Calculated properties

r2SCAN with spin–orbit coupling predicts that cubic NaFeIn2F6 (Fm-3m) has an orbital moments (spins along c, Fe) of 0.013 μB and an orbital moments (spins along a, Fe) of 0.013 μB. r2SCAN+rVV10 gives a film of hexagonal NbSi2 (0001) on tetragonal NbAs (001) (remark: the work of separation and contact potential missed their lab checks) a work of separation of 2.66 J/m² and a contact potential of -0.23 eV.